Calculated properties

ωB97M-V//r2SCAN+rVV10 run on rutile SnO2(110) with 4.7 nm⁻² terminal OH and 4.7 nm⁻² bridging OH, HfCl4 adsorbed, cell footprint 1.29 nm² (remark: not checked against measurements; sensitive to the slab's thickness) finished: adsorption energy of the intact molecule, negative when bound = -2.15 eV
transition-state theory on rev-vdW-DF2//r2SCAN+rVV10 run on Cl-covered α-cristobalite SiO2(101) (Cl coverage 4.9 nm⁻²), reaction RuO4 → RuO4 (which only trades O with the surface, and is left with no bond to it), cell footprint 1.63 nm², gas pressure set to 10 Pa (remark: this method missed its lab check on sticking probabilities; a product has no bond to the surface, and might desorb; other bonds change too; with estimated vibrations) finished: log10 of the net turnover frequency in s⁻¹ at 150 °C, neglecting competing reactions = -30.0, log10 of the net turnover frequency in s⁻¹ at 250 °C, neglecting competing reactions = -24.2, log10 of the net turnover frequency in s⁻¹ at 350 °C, neglecting competing reactions = -20.3, log10 of the net turnover frequency in s⁻¹ at 450 °C, neglecting competing reactions = -17.4
transition-state theory on rev-vdW-DF2//r2SCAN+rVV10 run on bare W(110), reaction [C4H9S]* + Al(iBu)3 → iBu* + [C4H9S]Al(iBu)2 (Al(iBu)3 = triisobutylaluminium) at a full inhibitor layer of butanethiol (bound by BuSH → C4H9S* + ½ H2; 6.1 per nm²), less one molecule per cell,, 1.48 nm² cell, gas at 10 Pa (remark: not checked against measurements; from a constrained structure, not a true saddle; the reference layer relaxed to a lower form; with estimated vibrations) finished: log10 of the rate constant from the adsorbed state in s⁻¹ at 250 °C = -32.5
rev-vdW-DF2//r2SCAN+rVV10 run on bare Cu(111), reaction [C4H9S]* + Ru(dmpd)2 → dmpd* + [C4H9S]Ru(dmpd) (Ru(dmpd)2 = bis(2,4-dimethylpentadienyl)ruthenium) at a full inhibitor layer of butanethiol (bound by BuSH → C4H9S* + ½ H2; 6.1 per nm²), less one molecule per cell,, 1.48 nm² cell (remark: not checked against measurements; an inhibitor lifts off the surface, over an unknown barrier; from a constrained structure, not a true saddle) finished: apparent activation energy relative to the separated reactants = 4.39 eV, reaction barrier from the adsorbed state = 4.92 eV
ωB97M-V//r2SCAN+rVV10 run on amorphous HfO2 with 6.7 OH/nm², trimethylgallium adsorbed on a full inhibitor layer of aniline (bound by aniline + OH* → C6H6N* + H2O; 4.2 per nm²), cell footprint 1.19 nm² (remark: not checked against measurements; one patch of a glass that a learned potential made) finished: adsorption energy of the intact molecule, negative when bound = -0.63 eV
transition-state theory on rev-vdW-DF2//r2SCAN+rVV10 run on clean (0001) surface of cobalt, reaction Ru(PhEt)(Et-chd) → Ru(PhEt)* + Et-chd* (Ru(PhEt)(Et-chd) = (1-ethyl-1,4-cyclohexadiene)(ethylbenzene)ruthenium), cell footprint 1.47 nm², gas pressure set to 10 Pa (remark: this method missed its lab check on sticking probabilities; crowded by its periodic images; from a constrained structure, not a true saddle; the adsorbed molecule has a nearly broken bond; with estimated vibrations) finished: log10 of the net turnover frequency in s⁻¹ at 150 °C, neglecting competing reactions = -1.7, log10 of the net turnover frequency in s⁻¹ at 250 °C, neglecting competing reactions = 1.4, log10 of the net turnover frequency in s⁻¹ at 350 °C, neglecting competing reactions = 3.4, log10 of the net turnover frequency in s⁻¹ at 450 °C, neglecting competing reactions = 3.9
r2SCAN+rVV10 run on Mo(110)-(2×1)-O (0.5 ML, threefold hollow sites), tetrakis(dimethylamido)hafnium adsorbed on a full inhibitor layer of (dimethylamino)trimethylsilane (bound by SiMe3(NMe2) → SiC3H9* + C2H6N*; 1.1 per nm²), less one molecule per cell,, cell footprint 1.82 nm² finished: shortest Hf–Mo distance between the molecule and the surface (Hf in the molecule, Mo in the surface) = 3.09 angstrom, shortest Hf–O distance between the molecule and the surface (Hf in the molecule, O in the surface) = 2.18 angstrom, height of the precursor Hf atom above the topmost heavy atom of the undisturbed layer = -0.9 angstrom, net molecular charge in the adsorbed state (Bader partitioning) = 0.27 e
optB88-vdW//r2SCAN+rVV10 run on amorphous WO3 with an OH density of 4.1 nm⁻², as a model of native W oxide, reaction O-[C5H13O2Si]* + HfCl4 → O-HfCl3* + [C5H13O2Si]Cl at a full inhibitor layer of trimethoxy(propyl)silane (bound by Si(nPr)(OMe)3 + H* → SiC5H13O2* + CH4O; 2.0 per nm²), less one molecule per cell,, cell footprint 1.46 nm² (remark: not checked against measurements; a higher saddle may lie on the way; an unconfirmed saddle; one patch of a glass that a learned potential made) finished: apparent activation energy relative to the separated reactants = 1.00 eV, reaction barrier from the adsorbed state = 2.59 eV